Task: estimate the r²SCAN+rVV10 result for HCl on the bare ZrN(100) surface (coverage 0.73 per nm², reacted: split into Cl (on Zr) and H (on Zr), 1 Cl-H bond opened) (remark: the program warned about an electronic state).
Answer: net Bader charge on the adsorbate's original atoms -1.37 e and adsorbate-induced work function change 1.16 eV

Task: estimate the r²SCAN+rVV10 result for adsorbed GeH4 on bare Pt(111) (coverage 0.94 per nm², reacted: split into GeH (on Pt) and 3 × H (on Pt), 3 Ge-H bonds opened).
Answer: net Bader charge on the adsorbate's original atoms 0.61 e and adsorbate-induced work function change -0.66 eV

Task: estimate the r²SCAN+rVV10 result for AlHMe2 adsorbed on bare α-Al2O3(0001) (coverage 0.73 per nm², reacted: split into AlCH3 (on O), H (on Al) and CH3 (on Al), 1 Al-H and 1 Al-C bonds opened).
Answer: net Bader charge on the adsorbate's original atoms 0.19 e and adsorption-induced vacuum level shift 0.82 eV

Task: estimate the r²SCAN+rVV10 result for F2 adsorbed on Si(100)-(2×1), with one H on each dimer atom (coverage 0.85 per nm², reacted: split into 2 × F (on Si), 1 F-F bond opened) (remark: some Bader basins are ill defined).
Answer: net Bader charge on the adsorbate's original atoms -1.77 e

Q: What does r²SCAN+rVV10 give for Br2 adsorbed on bare C54-TiSi2(001) (coverage 0.64 per nm², reacted: split into 2 × Br (on Ti), 1 Br-Br bond opened) (remark: the thin slab distorts; the surface is metastable, as it has a lower form)?
A: The net Bader charge on the adsorbate's original atoms is -1.19 e and the adsorbate-induced work function change is 0.63 eV.

Q: What does r²SCAN+rVV10 give for H2O2 adsorbed on bare θ-TaN(0001), ending in Ta (coverage 1.12 per nm², reacted: split into 2 × OH (on Ta), 1 O-O bond opened) (remark: the surface is metastable, as it has a lower form)?
A: The net Bader charge on the adsorbate's original atoms is -1.41 e and the adsorbate-induced work function change is -1.15 eV.

Q: What does r²SCAN+rVV10 give for XeF2/(2×1)-O/Mo(110) with half a monolayer of threefold-site O (coverage 0.89 per nm², reacted: split into Xe (unbound) and 2 × F (on Mo), 2 Xe-F bonds opened)?
A: The net Bader charge on the adsorbate's original atoms is -1.40 e and the adsorbate-induced work function change is 0.11 eV.

Task: estimate the r²SCAN+rVV10 result for F2 on the bare TiN(100) surface (coverage 0.86 per nm², reacted: split into 2 × F (on Ti), 1 F-F bond opened).
Answer: net Bader charge on the adsorbate's original atoms -1.35 e and adsorbate-induced work function change 1.04 eV

Task: estimate the r²SCAN+rVV10 result for F2 on hydroxylated h-La2O3(0001) (10.0 OH/nm²) (coverage 0.83 per nm², reacted: split into 2 × F (on La), 1 F-F bond opened) (remark: one of several forms of this termination; the surface is metastable, as it has a lower form).
Answer: net Bader charge on the adsorbate's original atoms -1.63 e and adsorption-induced vacuum level shift 0.96 eV

Task: estimate the r²SCAN+rVV10 result for ClF3 on a clean germanium (100) surface, p(2×2) reconstruction with asymmetric (buckled) dimers (coverage 0.78 per nm², reacted: split into Cl (on Ge) and 3 × F (on Ge), 3 Cl-F bonds opened).
Answer: net Bader charge on the adsorbate's original atoms -2.65 e and adsorption-induced vacuum level shift 1.05 eV

Task: estimate the r²SCAN+rVV10 result for XeF2/(2×1)-O/W(110) with half a monolayer of threefold-site O (coverage 0.88 per nm², reacted: split into Xe (unbound) and 2 × F (on W), 2 Xe-F bonds opened).
Answer: net Bader charge on the adsorbate's original atoms -1.42 e and adsorbate-induced work function change 0.01 eV

Task: estimate the r²SCAN+rVV10 result for F2 adsorbed on the amorphous InGaZnO4 surface carrying 6.9 OH per square nanometre (coverage 0.86 per nm², reacted: split into F (on Ga and Zn) and F (on Ga), 1 F-F bond opened) (remark: one small patch, and a learned potential made the glass; the surface is metastable, as it has a lower form).
Answer: net Bader charge on the adsorbate's original atoms -1.52 e and adsorption-induced vacuum level shift 0.44 eV